Calculated properties

HSE predicts that a vacancy–S defect pair (V<sub>Si</sub>–S<sub>O</sub>) in low quartz (silicon dioxide) (in its lowest form at each charge) (remark: depends on the cell's size; not checked against measurements) has a change in formation energy at a hydrostatic volume change of -1.5% (charge 0) of -72 meV, a change in formation energy at a hydrostatic volume change of +1.5% (charge 0) of 85 meV, a change in formation energy at -2% biaxial strain in the (001) plane (charge 0) of 7 meV, a change in formation energy at -1% strain under uniaxial stress along [100] in the most favourable orientation (charge 0) of -48 meV and a change in formation energy at +1% strain under uniaxial stress along [100] in the most favourable orientation (charge 0) of -81 meV.

LAK on r2SCAN geometries predicts that an In atom (neighbours O at 2.06, 2.06, 2.10, 2.16 and 2.35 Å; nearest metal Ga at 3.17 Å; 6.18 Å from the defect) at an O vacancy (charge +1; the missing O was bonded to 1 In, 1 Ga and 2 Zn; nearest metals Ga at 2.0 Å, In at 2.1 Å, Zn at 2.7 Å, Zn at 2.8 Å and In at 3.3 Å) in low-density a-InGaZnO<sub>4</sub> model with ρ = 4.75 g·cm⁻³ (remark: a learned potential made the glass; this form is never the stable one in HSE06) has a net s spin on the atom (in its PAW sphere) of 0.003 electrons, a net p spin on the atom (in its PAW sphere) of 0.002 electrons and a net d spin on the atom (in its PAW sphere) of 0.001 electrons.

PBEsol ΔSCF on r2SCAN+rVV10 geometries gives an O atom (bonded to N and 2 Hf of the surface) of reacted atomic O (turned into H2NO (with NH2 from the slab, on Hf)) on aminated monoclinic HfO<sub>2</sub>(001) (bridging NH<sub>2</sub>: 3.8 nm⁻², bridging OH: 3.8 nm⁻²) (coverage 0.95 per nm²) (remark: its lab check passed, but had no case like this; the surface is metastable, as it has a lower form; other products may be lower) a core-level O 1s binding energy (from the vacuum level of the adsorbate-free surface, calibrated to one measured line) of 536.45 eV and a core-level O 1s binding-energy shift (relative to the substrate's own line) of 1.64 eV.

r2SCAN on HSE06 geometries gives a Si–Mg defect pair (Si<sub>Al</sub>–Mg<sub>Al</sub>) in alpha-aluminium oxide (charge +1, spin 1/2, about C1 symmetry, nucleus: Al with 6 O at 1.83 to 2.05 Å, 2.05 Å from the atom with the most spin) a quadrupole coupling eQVzz/h of ²⁷Al of 2.96 MHz and a net spin on the atom (in its Voronoi cell) of -0.005 electrons.

LAK with a full core hole on r2SCAN geometries predicts that an O atom (neighbours Ga at 1.89 Å (which has 4 O), Ga at 1.90 Å (4 O), Zn at 2.14 Å (4 O), Zn at 2.28 Å (5 O)) in a-GaZnO (Ga:Zn = 1:1) (defect-free, quenched sample 4, 1 eV broadening, energy scale calibrated to ZnO's measured peak) (remark: such values missed their lab check; a learned potential made the glass) has an onset of the O K-edge absorption (where the cross-section reaches 0.25 Mb) of 532.68 eV, a centroid of the O K-edge absorption (over 528 to 548 eV) of 538.29 eV, a peak energy of the O K-edge absorption (1st of 2 peaks) of 535.2 eV and a peak energy of the O K-edge absorption (2nd of 2 peaks) of 537.4 eV.

HSE06 ΔSCF on r2SCAN geometries gives an O atom (neighbours Ga at 1.82 Å (which has 4 O), Zn at 1.90 Å (4 O), In at 2.18 Å (5 O); 3.05 Å from the defect) at an O vacancy (charge 0; the missing O was bonded to 2 Ga and 1 Zn; nearest metals Ga at 1.7 Å, Ga at 1.7 Å, Zn at 2.8 Å, Ga at 3.2 Å and Ga at 3.3 Å) in amorphous oxide with a metal composition of In:Ga:Zn = 1:3:2 (remark: not checked against measurements; a learned potential made the glass) a core-level O 1s binding-energy shift (relative to its element's mean in the defect-free film) of -0.32 eV.

r²SCAN gives a V_O defect in the vicinity of the interface between Al<sub>2</sub>O<sub>3</sub> and the As-terminated (001) surface of GaAs (1.8 Å into the amorphous Al2O3 from interface 1, the upper As-terminated (001) face of GaAs against Al2O3, total charge 0, reaction: the O vacancy + H2 → 2 H on its cations) (remark: one path at one site in one model; only H's modes are counted; not checked against measurements) a zero-point correction to the forward barrier (with hydrogen) of -0.021 eV, a zero-point correction to the forward barrier (with deuterium) of -0.015 eV, a zero-point correction to the reverse barrier (with hydrogen) of -0.078 eV, a zero-point correction to the reverse barrier (with deuterium) of -0.055 eV, a zero-point correction to the reaction energy (with hydrogen) of 0.057 eV and a zero-point correction to the reaction energy (with deuterium) of 0.040 eV.

r2SCAN+rVV10 gives the etch step CF3I(g) → CF3 (on 1 Ga) + I (on 1 Ga), where the CF3 is held only through its F, with no bond from its C to the surface (CF3I breaking its C-I bond) on adsorbate-free GaN(10-10) (0.99 nm² cell) a I-C distance at the transition state (a bond that the reaction breaks) of 3.21 Å.

rev-vdW-DF2 predicts that Al(CH<sub>3</sub>CH(CH<sub>2</sub>)CH<sub>3</sub>)2(EtCp)* → Al(CH<sub>3</sub>CH(CH<sub>2</sub>)CH<sub>3</sub>)2* + EtCp* on the Al-terminated (100) surface of NiAl (remark: this method puts whole depositions too far uphill; a bond is so stretched that an adsorbate may be little more than its pieces; an adsorbate's ring lies on the surface, and has nearly left its metal) has a reaction energy (each species adsorbed separately) of -0.90 eV.

PBEsol on HSE06 geometries gives a vacancy–Sn defect pair (V<sub>Ga</sub>–Sn<sub>Ga</sub>) in gallium(III) arsenide (GaAs) (charge 0, spin 1, about Cs symmetry, nucleus: As with 4 Ga at 2.45 to 2.48 Å, 4.1 Å from the atom with the most spin, mean of 2 alike) (remark: probably depends on the cell's size) a quadrupole coupling eQVzz/h of ⁷⁵As of 10.0 MHz and a net spin on the atom (in its Voronoi cell) of 0.043 electrons.

harmonic transition-state theory on r2SCAN+rVV10//rev-vdW-DF2 gives the reaction Ni(cyclo[C(CHCH3)CHCHCHCH])(EtCp)* → Ni(EtCp)* + cyclo[C(CHCH3)CHCHCHCH]* on Al-terminated Ni2Al3(10-11) (remark: the same calculation in rev-vdW-DF2 missed its lab check on barriers) a log10 of the forward rate constant in s⁻¹ (200 °C) of 9.2, a log10 of the forward rate constant in s⁻¹ (300 °C) of 9.8, a log10 of the forward rate constant in s⁻¹ (400 °C) of 10.3 and a log10 of the backward rate constant in s⁻¹ (300 °C, per site at unit coverages) of 0.4.

DD-PBE0 on HSE06 geometries predicts that N on O's site next to Sr on Hf's site in HfZrO4 (Pc) (polar orthorhombic phase, Hf and Zr in alternate (001) planes, charge +2, spin 1/2, on the O site with 2 Hf and 1 Zr at a mean 2.11 Å, about C1 symmetry, nucleus: Zr with 7 O at 2.05 to 2.44 Å, 3.3 Å from the atom with the most spin) (remark: the isotropic part is numerically unsure by about 3 MHz; the isotropic part lacks core polarization) has an isotropic ⁹¹Zr hyperfine coupling a of -14.5 MHz.

rev-vdW-DF2 gives H_ad on the Al-terminated Al<sub>3</sub>Ta(110) slab already carrying 8.6 Cl adatoms per nm² (1.4 nm² cell) (remark: the surface itself rearranges; the layer rearranges into a lower form than its reference; the layer has a lower arrangement that the search missed; may include a further rebuilding of the surface) a net Bader charge on the adsorbate of -0.76 e, a work function change on adsorption of -0.09 eV and a highest harmonic wavenumber of the adsorbate of 1592 cm-1.

GGA-PBEsol predicts that the band of the Si-N stretch of NH2 bonded to Si (the lower in wavenumber of 2 such; one mode per cell) at the reacting site after the step N-H* + HfCl4 → N-HfCl3* + HCl on amorphous Si3N4 with 4.3 NH2 and 4.3 NH per nm² (1.2 nm² cell) (remark: not checked against measurements; one small patch, and a learned potential made the glass; the product may have lower forms) has an infrared intensity (per cell, field normal to the surface) of 16 km/mol.

HSE gives interstitial H near the interface of Si2N2O on Si(001) (1.3 Å into the Si from interface 2, bonded to 2 Si at charge +1, bonded to 1 Si at charge -1) (remark: one site in one model; this method missed its lab check) a transition level above valence band of amorphous Si2N2O (0/-1) of 2.74 eV and a transition level below conduction band of amorphous Si2N2O (0/-1) of 2.27 eV.

r2SCAN+rVV10 predicts that the ligand transfer F* + SiCl2(CH3)2 → Cl* + SiFCl(CH3)2, which hands Cl to a top Ca atom (originally bonded to 7 F) on CaF2(111) (1.52 nm² cell) has a length of the new Cl-Ca bond in the product of 2.81 Å.

r2SCAN+rVV10 predicts that the reaction Zr* + N2H4(g) → Zr(N2H4)* at the added Zr atom (originally bonded to 6 F) on β-ZrF<sub>4</sub>(100) plus one ZrF<sub>4</sub> formula unit (1.54 nm² cell) (remark: not checked against measurements) has a reaction energy of the ligand's uptake of -2.31 eV.

r²SCAN predicts that an In atom (with a share of the trapped electrons; neighbours O at 2.08, 2.12, 2.12 and 2.36 Å; nearest metal Zn at 2.53 Å; 2.2 Å from the defect) at an O vacancy with one H 2.9 Å away (charge -1; as H on metal; the missing O was bonded to 2 In and 2 Ga; the metals nearest to the vacant site are Zn at 0.9 Å, In at 2.2 Å, In at 2.4 Å, Ga at 2.6 Å and Zn at 3.4 Å) in amorphous oxide with a metal composition of In:Ga:Zn = 2:3:1 (remark: a learned potential made the glass; metals trap two of the electrons, and in HSE06 such forms are almost never as stable as charge +1) has a gain of s electrons in the atom's sphere (relative to the same atom without the defect) of 0.12.

PBEsol on HSE06 geometries gives an Au-on-Ga substitution (Au<sub>Ga</sub>) in monoclinic gallia (charge -1, spin 1/2, on the Ga site with 6 O at a mean 2.00 Å, about C1 symmetry, nucleus: O with 3 Ga at 1.85 to 2.05 Å and 1 Au at 2.25 Å, 2.25 Å from the atom with the most spin) an isotropic ¹⁷O hyperfine coupling a of -62.1 MHz, an axial ¹⁷O hyperfine coupling b (A∥ = a + 2b) of -15.7 MHz, a quadrupole coupling eQVzz/h of ¹⁷O of -2.45 MHz and a net spin on the atom (in its Voronoi cell) of 0.101 electrons.

HISS predicts that the S-decorated V_O near the interface between the (001) face of monoclinic HfO<sub>2</sub> and amorphous SiO<sub>2</sub> (0.2 Å into the monoclinic HfO2 from interface 1) (remark: one site in one model; the defect moves or rebonds away from this site; includes a wider rearrangement of the stack; not checked against measurements) has a binding energy (positive if bound) relative to a free S atom (charge +2 before and after) of 0.79 eV, a binding energy (positive if bound) relative to a free S atom (charge +1 before and after) of 4.33 eV and a binding energy (positive if bound) relative to a free S atom (Fermi level at the VBM of monoclinic HfO2) of 0.79 eV.

DD-PBE0 + transition-state theory with r2SCAN prefactors gives the V_O+H complex in a-InSbO with In:Sb = 5:1 (mean over sites) (remark: a learned potential made the glass; not checked against measurements; in r2SCAN it would probably ionise first at some sites) a log10 of the lowest-barrier hop's rate per second (charge +1, from H on metal to a hydroxyl, at 100 °C) of 1.6, a log10 of the lowest-barrier hop's rate per second (charge +1, from H on metal to a hydroxyl, at 250 °C) of 4.8 and a log10 of the lowest-barrier hop's rate per second (charge +1, from H on metal to a hydroxyl, at 400 °C) of 6.6.

GGA-PBEsol gives a rutile cell of 16 TiO<sub>2</sub> formula units in which 1 Y and 1 P occupy Ti sites (lowest arrangement found, stress-free, space group P1, the ideal rutile cell's axes a ≤ b, single domain at 0 K and fixed strain) (remark: the same calculation in r2SCAN+rVV10 missed its lab check; the rutile cell can't hold a distortion that may lower it; the cell is polar, so this may be a frozen ferroelectric's response; undoped rutile TiO2 comes out much too soft) a mean static permittivity of 205, a static permittivity along a of 155, a static permittivity along b of 179 and a static permittivity along c of 282.

HSE06 + one-dimensional multiphonon theory predicts that a N–Ge defect pair (N<sub>i</sub>–Ge<sub>Si</sub>) in elemental silicon (Si) (net spin 0 μB at charge +1 and 1 μB at charge 0) (remark: from an extrapolated curve; depends on where the coupling is taken; such values missed their lab check badly, and real capture can be far faster) has a direct multiphonon capture cross-section at 300 K (hole capture at charge 0) of 2.5e-19 cm², a direct multiphonon capture cross-section at 150 K (hole capture at charge 0) of 3.3e-20 cm², a direct multiphonon capture cross-section at 450 K (hole capture at charge 0) of 1e-18 cm², a direct multiphonon capture coefficient at 300 K (hole capture at charge 0) of 3.9e-12 cm³/s and an activation energy of the capture cross-section near 300 K (hole capture at charge 0) of 0.09 eV.

ωB97M-V/C-PCM//B3LYP-D4 predicts that the aqueous-phase scission of the Si-O linkage by H<sub>2</sub>PO<sub>4</sub>⁻ in the Si(CH<sub>3</sub>)(OH)<sub>2</sub>-OSi(OH)<sub>3</sub> cluster representing an organosilicate low-κ dielectric (3 further explicit waters, etchant at 1 mol/L, associative path) (remark: this method missed its lab check) has a Gibbs energy of the reactant complex relative to the separated reactants (25 °C) of -22.0 kJ/mol, a Gibbs energy of the first transition state relative to the separated reactants (Si-O forms, 25 °C) of 40.9 kJ/mol, a Gibbs energy of the intermediate relative to the separated reactants (adduct, 25 °C) of 38.7 kJ/mol, a Gibbs energy of the second transition state relative to the separated reactants (Si-O breaks and H transfer, 25 °C) of 68.6 kJ/mol and a Gibbs energy of the product complex relative to the separated reactants (25 °C) of -7.6 kJ/mol.